Simulation summary

otherwise H-passivated Si(001)-2×1 surface, reaction Si2H6(g) → SiH3* + SiH3* (dissociative adsorption; SiH3 goes to the As atom and SiH3 to the Si atom) at the two atoms of one dimer (bare Si and bare As), surface supercell of 2.36 nm² by rev-vdW-DF2//r2SCAN+rVV10 (remark: not checked against measurements) → adsorption energy before reaction (negative if bound) -0.36 eV, reaction energy with the separated reactants as the zero of energy, to the product -0.59 eV
amorphous InGaZnO4 of low density (5.24 g/cm³), O vacancy (charge +1; the missing O was bonded to 2 In and 1 Zn; nearest metals Zn at 1.9 Å, In at 2.3 Å, In at 2.5 Å, Ga at 3.1 Å and Ga at 3.8 Å) by LAK on r2SCAN geometries (remark: not checked against measurements; a learned potential made the glass; this form is never the stable one in HSE06) → standard deviation σ of the entire In, Ga and H hyperfine pattern in ESR 32.3 mT, rms width of the whole ESR spectrum from In, Ga and H hyperfine coupling with the dominant nucleus omitted 16.9 mT, spin participation number divided by the number of atoms in the cell (N ≈ 170) 0.039
clean cobalt (0001) surface, ordered monolayer of the sulfonic acid C4H10O3S (R-SO3H → RSO3* + ½ H2, R = butyl), molecules packed at 3.81 per nm², 1 to a cell by optB88-vdW on rev-vdW-DF2 geometries (remark: this kind of calculation missed its lab check; such changes were mostly too negative; noisy by about 0.05 eV) → work function change upon coating -0.49 eV
monoclinic zirconia (space group P21/c), point defect O_i, charge -1, spin 1/2, about C1 symmetry, nucleus: Zr with 8 O at 2.08 to 2.33 Å, 2.11 Å from the atom with the most spin by PBEsol on HSE06 geometries (remark: this charge is never the stable one; the isotropic part lacks core polarization) → ⁹¹Zr dipolar hyperfine term T (A∥ = a_iso + 2T) 0.30 MHz
missing N atom near the interface of a Si3N4 film on Si(001), 0.5 Å into the Si from interface 2, at a site bonded to 3 Si, Fermi level at the VBM of Si, against N2 molecules by HISS (remark: one site in one model; not checked against measurements) → ΔHf (q = +1) 3.67 eV
interstitial H in amorphous In-Ga-Zn oxide (In:Ga:Zn = 2:1:3), 162-atom sample no. 7 by HISS + transition-state theory with r2SCAN prefactors (remark: a learned potential made the glass; the activation energy is too high, to judge by measurements; the highest saddle's energy is only estimated) → lg(D / cm² s⁻¹) at 100 °C for q = +1 -18.8, lg(D / cm² s⁻¹) at 200 °C for q = +1 -15.2, lg(D / cm² s⁻¹) at 300 °C for q = +1 -12.8, lg(D / cm² s⁻¹) at 400 °C for q = +1 -11.1
sapphire (alumina), point defect V_Al, overall spin moment 3 μB when the defect charge is +2, 2 μB when it is +1 by HSE06 (remark: the same atoms are lower as another defect) → E(2+/+) - E_VBM 0.73 eV, E_CBM - E(2+/+) 7.38 eV
the reaction AlCl3F* → AlCl3* + F* on Al/Rh-terminated RhAl(110) by r2SCAN+rVV10//rev-vdW-DF2 (remark: the same calculation in rev-vdW-DF2 missed its lab check; only an estimate, as no saddle converged) → Ea from the adsorbed reactant 1.27 eV
amorphous 4:2:3 indium-gallium-zinc oxide, In atom (bonded to 6 O at 2.15 to 2.25 Å), quenched sample no. 3, free of defects by r2SCAN with semicore states (remark: such values missed their lab check, which had only other elements; a learned potential made the glass; the sign means little, as η is near 1) → ¹¹⁵In nuclear quadrupole coupling constant (C_Q) 102 MHz
ε1-copper germanide (space group Pmmn), with lattice parameters ordered a < b by r2SCAN + Boltzmann transport (remark: this method missed its lab check) → phonon-limited electrical resistivity along a at 373 K 7.89 μΩ cm, ρb(373 K), phonon-limited 9.59 μΩ cm, c-axis phonon-limited resistivity at 373 K 11.8 μΩ cm, directionally averaged electron-phonon resistivity at 373 K 9.50 μΩ cm
amorphous 2:1:2 indium-gallium-zinc oxide, O atom (bonded to 1 In, 1 Ga and 2 Zn at 1.87 to 2.26 Å), quenched sample no. 4, free of defects by r²SCAN (remark: such values missed their lab check; a learned potential made the glass) → nuclear quadrupole coupling constant C_Q of ¹⁷O 2.17 MHz, electric-field-gradient (EFG) asymmetry η 0.79
HBr adsorbed at the a-HfO2 surface with an F density of 6.7 per nm², coverage 0.84 per nm², reacted: split into Br (on Hf) and H (on O), 1 Br-H bond opened by RPBE-D3//r2SCAN+rVV10 (remark: not checked against measurements; one small patch, and a learned potential made the glass; the surface is metastable, as it has a lower form; other products may be lower) → reactive adsorption energy relative to the gas-phase molecule (negative = exothermic) -1.23 eV
Al0.83Sc0.17N in the NaCl (B1) structure containing 4.17% yttrium on the metal sites, fully relaxed, single Al38Sc8Y2N48 SQS by HSE06 on r2SCAN+rVV10 geometries (remark: this method missed its lab check) → calculated electronic band gap (counting any defect levels) 3.00 eV
an isolated pair of neutral Lu and Tl atoms, lowest electronic state found, spin-unrestricted by scalar-relativistic LDA (remark: unlike r2SCAN's) → net number of unpaired electrons at 0.6 Å 0.00, net number of unpaired electrons at 0.8 Å 0.00, net number of unpaired electrons at 1.2 Å 2, net number of unpaired electrons at 1.3 Å 2, net number of unpaired electrons at 1.4 Å 2, net number of unpaired electrons at 1.5 Å 2
gaseous ZrOI, name: iodooxozirconium by ωB97M-V//ωB97X-D3(BJ) (remark: not checked against measurements; spin-contaminated) → AEA 1.62 eV
wurtzite GaN with Mg on 8.33% of the cation sites and Nb on 4.17% of the cation sites, stress-free, one quasi-random Ga42Mg4Nb2N48 cell by r2SCAN+rVV10 → volume per cation site 23.07 Å^3, c/a 1.620, mean internal coordinate u 0.3779
amorphous In-Ga-Zn oxide (In:Ga:Zn = 10:1:1), In atom (neighbours O at 2.13, 2.16, 2.23, 2.23 and 2.51 Å; H at 1.85 Å; nearest metal In at 3.27 Å; 1.85 Å from the defect) at an O vacancy holding one H (charge -1; as H on metal; the missing O was bonded to 3 In; nearest metals In at 2.1 Å, In at 2.1 Å, In at 3.1 Å, In at 3.6 Å and Ga at 3.7 Å) by r²SCAN (remark: not checked against measurements; a learned potential made the glass; it may ionize in a larger cell; metals trap two of the electrons, and in HSE06 such forms are almost never as stable as charge +1; includes a lasting rearrangement of the glass; without the cell's charged background, about 0.2 eV higher per unit of positive charge; with the core hole its sign may differ) → initial-state In 1s core-level binding energy shift relative to the In average in the defect-free film 0.12 eV, ΔEB(In 1s, initial state) with respect to the same site in the defect-free cell 0.18 eV
cubic platinum (space group Fm-3m), (557) facet, miscut from (111), without reconstruction by LDA on rescaled PBEsol geometries (remark: not checked against measurements) → vacuum work function 5.99 eV [expt.: Pt (fcc, Fm-3m): work function = 5.65 eV (298 K)]
loss of one F atom from adsorbed SiF3I to the surface, forming SiF2I* and F*, on Si-terminated CoSi2(111) by optB88-vdW//rev-vdW-DF2 (remark: not checked against measurements) → energy of reaction with all species adsorbed separately -0.47 eV
B2 ruthenium aluminide, point defect Y_Ru by PBEsol (remark: not checked against measurements) → formation energy change ΔE_form for a -1.5% hydrostatic change in cell volume 282 meV, formation energy change ΔE_form for a +1.5% hydrostatic change in cell volume -278 meV, E_f(ε) − E_f(0) for biaxial strain ε = -2% in the (001) plane 385 meV, E_f(ε) − E_f(0) for biaxial strain ε = +2% in the (001) plane -396 meV, formation energy change ΔE_form (uniaxial stress ∥ [100], -1% strain) 65 meV, formation energy change ΔE_form (uniaxial stress ∥ [100], +1% strain) -67 meV
β-gallium oxide, N_O–N_O complex, charge -1, spin 1/2, on the O site with 3 Ga at a mean 1.87 Å and the O site with 3 Ga at a mean 1.87 Å, about C2h symmetry, nucleus: O with 3 Ga at 1.82 to 1.94 Å, 3.07 Å from the atom with the most spin, mean of 4 alike by DD-PBE0 on HSE06 geometries (remark: this charge is never the stable one) → ¹⁷O A_iso 1.13 MHz, anisotropic ¹⁷O hyperfine coupling constant b (A∥ = a + 2b) 0.10 MHz, e²qQ/h for ¹⁷O 6.57 MHz, integrated spin magnetization in the atom's Voronoi volume -0.001 electrons
cubic silicon (space group Fd-3m), substitutional Bi on the Si site at the Lomer dislocation core, Burgers vector 1/2⟨110⟩, line along ⟨110⟩, glide plane (001), core structure: 5/7 ring, one defect per 15.4 Å of line by r²SCAN (remark: the crystal between the cell's cores is strongly sheared) → Bi nearest-neighbour distance at the dislocation core (q = +1) 2.7 angstrom, net atomic charge of Bi at the dislocation core from Löwdin population analysis, charge state +1 0.25 e, lowest-energy site to core center distance (q = +1) 3.0 angstrom, percentage excess in Voronoi volume, in the pristine core, at its preferred site in charge state +1 20.7 %
amorphous-phase Hf2Si2O5N2, reaction Si-O + H2O → Si-OH + H-O of one molecule with one Si-O bond, for one representative 1.59 Å Si–O bond, attacked Si coordinated by 3 O and 1 N, leaving O by 2 Si, Si–O–Si angle 171° by rev-vdW-DF2 on r2SCAN+rVV10 geometries (remark: barely checked against measurements; a learned potential made the glass; other bonds change too; probably about 0.2 eV too low, to judge by coupled cluster on molecules; the search is unsure in glasses with a metal; the highest of 2 saddles; the attacked bond doesn't fully break; a higher saddle may lie on the way) → energy of the activated complex relative to the free gas and the bare glass 1.04 eV
CH3CHOH(ads) → CH2CHOH(ads) + H(ads) on the Ru(0001) surface by RPBE//rev-vdW-DF2 → Ea from the adsorbed reactant 0.60 eV
clean TiN (100) facet, reaction TiCl4 → TiCl3* + Cl* at a full inhibitor layer of butanethiol (bound by BuSH → C4H9S* + ½ H2; 5.6 per nm²), supercell area of 1.78 nm² by rev-vdW-DF2//r2SCAN+rVV10 (remark: not checked against measurements; from a constrained structure, not a true saddle; the inhibitors move aside, over an unknown barrier; the reference layer relaxed to a lower form; the top may be a constrained point on the way into the layer) → energy of the transition state with respect to the separated reactants 2.48 eV, TS energy on the inhibited surface relative to that on the uninhibited surface, each at its best site 5.09 eV
reaction MoCl* → Mo* + Cl* on Si-terminated tetragonal MoSi2(112) precovered with 7.3 Si per nm², A = 1.24 nm² by harmonic transition-state theory on optB88-vdW//rev-vdW-DF2 (remark: the same calculation in rev-vdW-DF2 missed its lab check on clean surfaces' barriers; the surface itself rearranges; the layer rearranges into a higher form than its reference, and a lower one may exist; the saddle has no imaginary mode on a rigid slab; the search may have missed a lower arrangement of the layer) → 200 °C forward rate constant, log10(k/s⁻¹) 8.7, 300 °C forward rate constant, log10(k/s⁻¹) 9.3, 400 °C forward rate constant, log10(k/s⁻¹) 9.8
dissociative electron attachment to gas-phase TiF2 yielding F⁻ and TiF by ωB97M-V//ωB97X-D3(BJ) (remark: not checked against measurements) → 0 K thermochemical threshold energy 3.06 eV
the reaction Al(CH3)2BrCl* → Al(CH3)2Br* + Cl* on Al-terminated Al3Ta(110) by optB88-vdW//rev-vdW-DF2 (remark: the same calculation in rev-vdW-DF2 missed its lab check; an earlier saddle may be higher) → Ea from the adsorbed reactant 0.58 eV
amorphous SiO2 with a free OH coverage of 1.4 per nm², ligand transfer O* + Hhfac → O-H* + hfac*, which hands hfac to a top Si atom (originally bonded to 4 O), cell area 1.45 nm² by ωB97M-V//r2SCAN+rVV10 (remark: not checked against measurements; one patch of a glass that a learned potential made; other bonds change too; the site is in a strained three-membered ring; the surface is metastable, as it has a lower form) → reaction energy with the separated reactants as the zero of energy -1.46 eV
bulk GaAs (F-43m) in which Ge substitutes for 6.25% of the As (N_Ge = 1.4×10²¹ cm⁻³), regularly spaced neutral dopants, constrained to the pristine r2SCAN cell, no SO coupling by HSE06 on r2SCAN geometries (remark: not checked against measurements) → no. of itinerant holes per dopant atom 1, calculated Eg (undoped host) 1.300 eV
the gas-phase reaction GeCl3(NEt2) → GeCl2(NEt2) + Cl by CCSD(T)//PBE0-D3(BJ) → bond dissociation enthalpy (BDE) at 298 K 370.4 kJ/mol
antipolar Pbca phase of Hf0.5Zr0.5O2 with 18.8% Ce substitution on the cation sublattice, fully relaxed, single Hf13Zr13Ce6O64 SQS by PBEsol (remark: not checked against measurements) → ΔE vs. Pca2_1 -1.3 meV per formula unit